With r2SCAN-D4//ωB97X-D3(BJ), we obtain for the gas-phase ion-pair formation e⁻ + ZnCl(dmp) → Zn(dmp)⁺ + Cl⁻ + e⁻ (dmp: 3-dimethylaminopropyl) (remark: not checked against measurements) a minimum energy thermochemically required for the reaction at 0 K of 7.05 eV.